First-principles data

tetragonal NpO12Ta4 in I4/mmm, no. 139
functional: DFT-r2SCAN
magnetic moment at the Np site: 2.70 μB